Formula, Symmetry, Functional, Remark, Result
AlAgTi, P6_3/mmc, r2SCAN, -, density of electronic states g(E) within roughly 0.2 eV on either side of the Fermi level 0.905 states/eV per atom; Hill-averaged shear modulus G_H 59.55 GPa; Young's modulus E in the Hill approximation 153.5 GPa; c11 226.6 GPa; c12 87.97 GPa; c13 75.08 GPa
Zn2HgMgTe4, Ama2, r2SCAN-L, doubtful: it includes the strain energy of another functional's geometry, relative energy vs. I-42m ordering 3.511 meV atom⁻¹